Simulation summary

DFT (r2SCAN) gives Ca migration by the vacancy mechanism in NbSi2 [P6222] (on Si's site, paired with a vacancy of Si) a Bader charge of Ca (at the transition state) of 1.11 e, a magnetic moment of Ca (at the transition state) of 0 μB, a relaxation volume (at the transition state) of 13.8 Å³, a shortest Ca-Si distance (at the transition state) of 2.70 Å and a shortest Ca-Nb distance (at the transition state) of 2.77 Å. r²SCAN+rVV10 predicts that single Ca atom on freestanding 1T-PtSe<sub>2</sub> monolayer with one Se vacancy in the top Se layer (binding site reached from above the sheet) has a Bader charge of Ca of 1.47 e, a Hirshfeld moment of Ca of 0.17 μB, a net spin moment of 2 μB and a shortest Ca-Pt distance of 2.82 Å.